Relaxed structures from a DFT study of the recoil ejection of AlH from the surface of initially bare Al(111), then modified (added H: 1.2 per nm²)

They can include metastable forms, forms that only their symmetry keeps from distorting, and reference structures, such as a clean host or a free molecule. Many lattices were held, and may come from another functional. Learned potentials proposed many of the starting structures, and made any amorphous part.

A slab (60 Al and 1 H atoms), relaxed in r2SCAN with the first 24 atoms held:
61
Lattice="9.7696 0 0 -4.8848 8.4608 0 0 0 24.1" pbc="T T F"
Al 3.256 0 2
Al 8.141 0 2
Al 0.814 1.41 2
Al 5.699 1.41 2
Al -1.628 2.82 2
Al 3.256 2.82 2
Al 0.814 4.23 2
Al 5.699 4.23 2
Al -1.628 5.641 2
Al 3.256 5.641 2
Al -4.071 7.051 2
Al 0.814 7.051 2
Al 1.628 0 4.303
Al 6.513 0 4.303
Al -0.814 1.41 4.303
Al 4.071 1.41 4.303
Al 1.628 2.82 4.303
Al 6.513 2.82 4.303
Al -0.814 4.23 4.303
Al 4.071 4.23 4.303
Al -3.256 5.641 4.303
Al 1.628 5.641 4.303
Al -0.814 7.051 4.303
Al 4.071 7.051 4.303
Al 2.438 1.399 6.678
Al 7.317 1.399 6.655
Al -0.001 2.81 6.659
Al 4.877 2.809 6.681
Al 2.436 4.217 6.654
Al 7.32 4.22 6.664
Al -0.011 5.632 6.664
Al 4.878 5.631 6.664
Al -2.452 7.035 6.664
Al 2.432 7.047 6.657
Al 4.881 8.448 6.664
Al -0.009 8.453 6.677
Al 0.809 1.398 9.027
Al 8.149 2.806 9.004
Al 0.81 4.23 9.02
Al -1.642 5.612 9.03
Al 3.239 5.64 9.002
Al 0.804 7.041 9.027
Al 5.679 7.026 9.029
Al -1.655 8.418 9.016
Al 3.256 8.457 9.019
Al 5.683 1.403 9.052
Al 3.256 2.804 9.051
Al 5.681 4.204 9.051
Al 6.502 0.001 11.38
Al 4.025 1.332 11.374
Al -0.801 1.405 11.384
Al 1.636 2.812 11.381
Al 6.575 2.821 11.375
Al -0.798 4.223 11.381
Al 4.041 4.282 11.375
Al 6.506 5.628 11.389
Al 1.615 5.65 11.383
Al -0.826 7.015 11.377
Al 4.056 7.062 11.379
Al -3.282 8.431 11.377
H 4.895 2.826 12.232
